Computed values

formula & space group & case & lab value & method & calculated energy gap [eV] \\
\hline
FeBa$_2$F$_6$ & No. 139 & - & - & PBEsol+DMFT & 4.39 \\
V$_6$PdPtSi$_4$ & No. 6 & under uniaxial strain of -3% in the [010] direction, other dimensions fixed & - & HSE12s & 0.00 \\
In5SbS9 & P31m & - & - & optB88-vdW & 0.73 \\
Cd$_4$SSe$_2$Te & No. 115 & under uniaxial strain of +1% in the [001] direction, other dimensions fixed & - & mBEEF & 1.05 \\
TaTiVMo5 & I4mm & - & - & HSE06 & 0.00 \\
Bi$_2$S$_3$ & No. 159 & (0001) biaxial strain, ε = +0.8% & unstrained Bi2S3 (Pnma): band gap 1.3 eV (298 K) & r2SCAN & 1.31 \\
Al2CuGeO5 & P3m1 & - & - & BEEF-vdW & 0.00 \\
Zn$_2$Nb$_3$ & No. 139 & in the unit cell of Nb$_3$Au$_2$ & - & r2SCAN & 0.00 \\